DFT results

Compound & System & Functional & Remark & C-Cl distance at the transition state (a bond that the reaction forms) [Å] & H-H distance at the transition state (a bond that the reaction forms) [Å] & Chlorine–hydrogen separation in the transition state for the bond that breaks [angstrom] & Carbon–hydrogen separation in the transition state for the bond that breaks [angstrom] & Lower limit on the imaginary-mode frequency νi at the saddle point [cm^-1] \\
\hline
4H-SiC(0001̄) surface with each topmost C atom terminated by one H atom & etch step (*Si)3CH + HCl(g) → (*Si)3CCl + H2(g) (HCl replacing H), 0.98 nm² cell & r2SCAN+rVV10 & on the hexagonally stacked one of this polytype's two terraces & 3.29 & 0.79 & 1.97 & 2.26 & 759 \\